## CsCO3(11-20) slab (space group R-3c, No. 167), 5.9 Å film
DFT (PBEsol) results
workfunction: 5.89 eV

## Mn2CoGe (space group P4/mmm), neutral Co vacancy, 32-atom cell, from the pure elements
DFT (PBEsol) results
E_f: 1.87 eV

## Sc5Ir6Sn (space group C2/m, No. 12), neutral Ir_{Sc} (site 2 of 3), 24-atom cell
DFT (PBEsol) results
N(E) within ~0.4 eV of E_F: 0.456 states/eV per atom

## ZnAl3 (space group C2/m, No. 12)
PET-OMat-S (machine-learned potential) results
remark: without LO-TO splitting
highest-frequency Γ mode without LO–TO splitting: 301 cm-1